Simulation summary

- alpha-manganese molybdate: PBE site-resolved spin magnetic moment of Mn 3.96 μB
- CdCu₃O₁₂Ti₄ (space group Im3̄, No. 204): PBE0 lattice constant a 7.370 angstrom; vs observed: a = 7.384 Å (ceramic)